First-principles data

With r²SCAN+D3(BJ), we obtain for Ca3YPt4 in I4/mmm a formation energy of -1.05 eV/atom.
Calculations on trigonal In3AlNP3 in P3m1 with MS-B86bl yield a formation energy of -0.11 eV/atom.
With HSE06, we obtain for TiSn2S6 in P-31m (remark: doubtful: it includes the strain energy of another functional's geometry) a formation energy of -0.68 eV/atom.
Calculations on trigonal Li2Ta2SeTe3 in P3m1 with HSE06 yield a formation energy of -0.79 eV/atom.